First-principles data

formula; symmetry; functional; result
PtIrAl; P3m1; PBE; "N(E) within ~0.2 eV of EF 0.373 states/eV per atom; mean Fermi velocity ⟨vF⟩ 7.019 10⁵ m/s; intraband plasma frequency ωp (isotropic average) 5.984 eV; ωp (basal plane) 7.004 eV; c-axis Drude plasma frequency 3.050 eV; ρ0λ averaged over transport directions 10.37 10⁻¹⁶ Ω m²"
Ge3Si2C; Imm2; TPSS; N(E) within ~0.2 eV of EF 0.060 states/eV per atom